Q: What does r²SCAN give for BaCuFS in P4/nmm?
A: The ε_∞ (r2SCAN) is 5.07.

Q: What does r²SCAN give for AgLi₅S₃ in Imm2?
A: The ε_∞ (r2SCAN) is 4.28.

Q: What does r²SCAN give for rhombohedral CsGeCl3 in R3m?
A: The ε_∞ (r2SCAN) is 4.06.

Task: estimate the r²SCAN result for F₆PtTl₂ in Fm3̄m.
Answer: ε_∞ (r2SCAN) 2.92

Task: estimate the r²SCAN result for CdMg₃S₄ in Cmmm.
Answer: ε_∞ (r2SCAN) 5.48

Task: estimate the r²SCAN result for Li9SbAs2 in I4/mmm.
Answer: ε_∞ (r2SCAN) 7.92

Q: What does r²SCAN give for GaLuO₃ in P6₃/mmc?
A: The ε_∞ (r2SCAN) is 3.95.

Task: estimate the r²SCAN result for Bi₂CuI₃O₂ in P4/nmm.
Answer: ε_∞ (r2SCAN) 6.81

Task: estimate the r²SCAN result for K₂Mo₃O₁₀ in C2/c.
Answer: ε_∞ (r2SCAN) 3.15

Task: estimate the r²SCAN result for Li₂O₃Ti in C2/c.
Answer: ε_∞ (r2SCAN) 4.81

Task: estimate the r²SCAN result for BeLi₃O₅P in P2₁.
Answer: ε_∞ (r2SCAN) 2.58

Q: What does r²SCAN give for LuO₄Tl₂Y in P3m1?
A: The ε_∞ (r2SCAN) is 6.23.

Task: estimate the r²SCAN result for TlLaSe2 in P63/mmc.
Answer: ε_∞ (r2SCAN) 7.08

Q: What does r²SCAN give for Mg(ClO4)2·2H2O in C2/m?
A: The ε_∞ (r2SCAN) is 2.29.

Task: estimate the r²SCAN result for B₂F₂Li₂O₃ in P2₁.
Answer: ε_∞ (r2SCAN) 2.33

Task: estimate the r²SCAN result for Cd₃CsLiO₄ in Cm.
Answer: ε_∞ (r2SCAN) 4.50

Task: estimate the r²SCAN result for Mg2SiS4 in I-42m.
Answer: ε_∞ (r2SCAN) 3.90

Task: estimate the r²SCAN result for O₁₄P₂Pb₃WZn₃ in P321.
Answer: ε_∞ (r2SCAN) 4.06

Task: estimate the r²SCAN result for KLiSiF6 in P63mc.
Answer: ε_∞ (r2SCAN) 1.85

Q: What does r²SCAN give for As₂Zn₃ in P4₂/nmc?
A: The ε_∞ (r2SCAN) is 16.16.

Q: What does r²SCAN give for MgH5S3O11F3 in P1?
A: The ε_∞ (r2SCAN) is 2.08.

Q: What does r²SCAN give for Ag₂Se₄W in I4̄2m?
A: The ε_∞ (r2SCAN) is 6.93.

Q: What does r²SCAN give for Mg(HSO₄)₂·H₂O in P2/c?
A: The ε_∞ (r2SCAN) is 2.28.

Q: What does r²SCAN give for Rb3CuC4 in R-3m?
A: The ε_∞ (r2SCAN) is 2.81.

Q: What does r²SCAN give for CaNO₂Ta in P2₁2₁2₁?
A: The ε_∞ (r2SCAN) is 6.23.

Task: estimate the r²SCAN result for cubic K2PtBr6 in Fm-3m.
Answer: ε_∞ (r2SCAN) 4.06

Task: estimate the r²SCAN result for F₈InPa in P4̄.
Answer: ε_∞ (r2SCAN) 2.97

Q: What does r²SCAN give for AgAsBa in P6₃/mmc?
A: The ε_∞ (r2SCAN) is 12.33.

Q: What does r²SCAN give for B₂BaF₄O₂ in P2₁/c?
A: The ε_∞ (r2SCAN) is 2.09.

Task: estimate the r²SCAN result for β-Bi₂O₃.
Answer: ε_∞ (r2SCAN) 5.72

Q: What does r²SCAN give for O₂₅Pb₇Si₆Th₃ in P1?
A: The ε_∞ (r2SCAN) is 4.09.

Q: What does r²SCAN give for Mg2SiO4 in I-42d?
A: The ε_∞ (r2SCAN) is 2.66.